According to r2SCAN+rVV10, for the best-conducting or the mean polarisation, Zr7N8 (C2/m) has a lowest plasmon energy for the most conductive or the average polarisation of 2.31 eV. At the r2SCAN+rVV10, for the best-conducting or the mean polarisation level, Pd3Ge4 (R-3m) shows a lowest plasmon energy for the most conductive or the average polarisation of 16.75 eV.